We ran DFT (r2SCAN) on an O atom (bonded to 2 Ga and 1 Zn; 3.43 Å from the defect) at an O vacancy (charge +2; the missing O was bonded to 3 Ga; nearest metals Ga at 2.3 Å, Ga at 2.3 Å, Ga at 2.9 Å, Ga at 3.0 Å and Zn at 3.3 Å) in amorphous ternary oxide containing gallium and zinc in a mole ratio of 5 to 1 (remark: not checked against measurements; a learned potential made the glass; includes a lasting rearrangement of the glass; without the cell's charged background, about 0.2 eV higher per unit of positive charge; with the core hole its sign may differ) and found that its initial-state oxygen 1s core-electron binding energy minus its mean value in the film without defects is -0.11 eV and its initial-state ΔBE(O 1s) vs. the same atom without the defect is 0.08 eV. When Cr_Ga in luzonite Ga0.75Al0.25As (an ordered alloy) is calculated with hybrid DFT (HSE06) (remark: less sure for a partly filled d or f shell; this method missed its lab check), the trap level Et − Ev (+/0) is 0.15 eV, the trap depth Ec − Et (+/0) is 1.52 eV, the trap level Et − Ev (0/−) is 0.68 eV and the trap depth Ec − Et (0/−) is 0.99 eV. When interstitial F in the subsurface of Ni/Si-terminated NiSi(010) (axes b < a < c, 1.7 F atoms/nm², most stable site up to 2.15 Å deep) is calculated with rev-vdW-DF2 (remark: this method missed its lab check on pure metals; metastable, as a structure with a displaced host atom lies lower), the absorption energy E_abs of F referenced to HF(g) − 1/2 H2(g) (negative when exothermic) is 2.30 eV and the energy relative to the F adatom is 3.87 eV. When the transition state of the gas-phase ligand exchange NbBr5 + SiH2I2 → NbBr4I + SiH2BrI (singlet path) is calculated with ωB97X-D3(BJ), the imaginary frequency magnitude is 97 1/cm and the q_Hirshfeld (first reactant fragment) is 0.03 e. We ran r²SCAN+rVV10 on the band of the Ir-C stretch of CH3 bonded to Al and Ir (one mode per cell) at the reacting site before the step Cl* + AlMe2* → AlMe2Cl (earlier: AlMe2Cl monomer dissociates at its bond to Cl) on clean Ir(111) (1.0 nm² cell) and found that its average length of the stretching bonds is 2.169 Å and its bond-parallel Cartesian force constant k∥ between the two bonded atoms is 6.0 eV/Å². We ran HSE06-D3(BJ)//r²SCAN+rVV10 on the etch step (*O)3SiF + HCl(g) + NH3(g) → (*O)2SiClF + *OH + NH3(g) (HCl breaking the Si-O back bond, with NH3 as the proton's relay) on hydroxylated (101) face of α-cristobalite (SiO2) bearing 4.9 Q³ silanols per nm² (1.63 nm² cell) (remark: not checked against measurements) and found that its energy of the separated products relative to the separated reactants is 0.70 eV and its energy of the separated products relative to the separated reactants for the best site found is 0.12 eV. We ran harmonic transition-state theory on rev-vdW-DF2 on the reaction ScCp2Cl* → ScCp2* + Cl* on Al/Sc-terminated Al3Sc(111) precovered with 10.3 Sc per nm² (2.03 nm² cell) (remark: this method missed its lab check on clean surfaces' barriers; the program warned about an electronic state; an adsorbed state may be short-lived; it may split as it lands; may be too fast, as any rise to the separated fragments isn't counted) and found that its log10 kf(200 °C) in s⁻¹ is 11.4, its log10 kf(300 °C) in s⁻¹ is 11.7 and its log10 kf(400 °C) in s⁻¹ is 11.8. When the band of the Si-Ge stretch of GeH3 bonded to Si (mixed with the motion of the slab's own bonds; one mode per cell) at the reacting site after the step Ge2H6(g) → GeH3* + GeH3* (at the two atoms of one dimer (bare Si and bare Sn)) on otherwise H-covered Si(001)-2×1 (2.4 nm² cell) is calculated with r²SCAN+rVV10 (remark: the product may have lower forms; less sure, as it couples to atoms that were held), the proportion of the band due to the named motion is 54 %. When Rh(cyclo[CCHCHCHCH])(CO)2 adsorbed on Rh(100) is calculated with rev-vdW-DF2 (remark: this method missed its lab check; an adsorbate's ring lies on the surface, and has nearly left its metal), the E_f (vs. Rh(s), CH4(g), H2O(g), H2(g)) is 5.98 eV. When the gas-phase abstraction Si(CH3)3(N(CH3)2) + NH2 → Si(CH2)(CH3)2(N(CH3)2) + NH3 is calculated with ωB97M-V//ωB97X-D3(BJ) (remark: this method missed its lab check on activation energies), the H(TS) − H(separated reactants) at 298 K on the doublet (S = 1/2) surface is 31.3 kJ mol⁻¹. When As on Si's site next to a vacancy of Si in 4H-SiC (P63mc) (in its lowest form at each charge) is calculated with DD-r²SCAN (remark: not checked against measurements), the relaxation volume (charge state -3, electron reservoir at the VBM) is 7.3 Å³, the relaxation volume for q = -3, EF at the CBM is 5.8 Å³, the dE_f/dε_∥ ((001) biaxial strain, tension positive, charge state -3, EF = E_VBM) is -120 meV/%, the dE_f/dε for uniaxial stress ∥ [100] (ε > 0 in tension, q = -3, EF = E_VBM, min. over orientations) is -52 meV/% and the maximum strain derivative of the defect formation energy over orientations, uniaxial tension along [100], charge state -3, Fermi level at the VBM is -46 meV/%. We ran HSE06 on r²SCAN geometries on an O atom (bonded to 1 In and 2 Ga at 1.83 to 2.10 Å) in amorphous In-Ga oxide (In:Ga = 1:2) (defect-free, quenched sample 4) (remark: such values missed their lab check; a learned potential made the glass) and found that its ¹⁷O C_Q is 6.16 MHz.